First-principles data

monoclinic LaRuPbSi in P2_1/m (+2% uniaxial strain along [010]) was studied in PET-OMat-S (machine-learned potential), where its ΔE vs. the undeformed cell equals 3.075 meV per atom and its σ (uniaxial, tension positive) equals 2.133 GPa.

Within AM05, TaFe4Hg in F-43m (on the lattice of TaFe4Zn) is found to have a D(E) averaged from about 0.2 eV below to about 0.2 eV above EF of 0.737 states/eV per atom, a spin polarization around the Fermi energy of 2.06 % and a highest spin magnetic moment among all atomic sites of 1.679 μ_B.

Sb4Te2S in R-3m was studied in rVV10, where its incompressibility equals 36 GPa.

trigonal MgAs2O6 in P-31m was studied in MACE-MPA-0 (machine-learned potential), where its single-crystal elastic constant C44 equals 49.35 GPa, its νH equals 0.261, its longitudinal sound speed in the polycrystalline material equals 6.952 km/s, its polycrystalline transverse sound velocity equals 3.957 km/s and its Debye temperature from elastic constants equals 597.5 K.

Within PBEsol+SOC, tetragonal U2RuGa8 in P4/mmm (+1.6% uniaxial strain along [001]) (remark: not the ground state; doubtful) is found to have a D(E) averaged from about 0.4 eV below to about 0.4 eV above EF of 1.170 states/eV per atom, a highest spin magnetic moment among all atomic sites of 1.049 μ_B and a largest absolute orbital contribution to an atom's magnetic moment of 1.217 μ_B.

Within r²SCAN, orthorhombic Au5Co in Cmmm is found to have a net magnetic moment μ of 0.32 μB per atom.

Within PBEsol, trigonal K3BiAs6Se12 in P-3 (-1% uniaxial strain along [1-100]) is found to have a ΔE vs. the undeformed cell of 0.361 meV per atom and a σ (uniaxial, tension positive) of -0.358 GPa.

Within SCAN+rVV10, tetragonal Hf4TiBN4 in I4/m is found to have a formation energy of -1.79 eV atom⁻¹.